r²SCAN predicts that NaSrZrSbO₆ [F-43m] has a net magnetization of 0.00 Bohr magnetons per atom.